DFT results

PBEsol run on Cd1 Co1 Se2 (R3m, #160) finished: total magnetic moment per atom = 0.5 μB per atom
PBE run on Ta5V2Fe6 (R-3m) finished: total magnetic moment per atom = 0.5 μB per atom
PBE+U run on Co1 Ge2 Mg1 O6 (C2/c, #15) finished: total magnetic moment per atom = 0.3 μB per atom
WC run on InFeO3 (R-3) finished: total magnetic moment per atom = 0.0 μB per atom
HSE06 run on La4 Ni1 O8 Pd1 (C2/m, #12), P = 1.5 GPa (remark: not the ground state) finished: total magnetic moment per atom = 0.1 μB per atom
PBE+U run on Ca3 In1 Mn2 O8 (Pmm2, #25) finished: total magnetic moment per atom = 0.5 μB per atom
PBE run on Co4 Sc1 Ti1 (F-43m, #216), keeping the ScZrCo4 lattice (remark: doubtful) finished: total magnetic moment per atom = 0.5 μB per atom
r2SCAN run on KTiSe2 (R3m) finished: total magnetic moment per atom = 0.2 μB per atom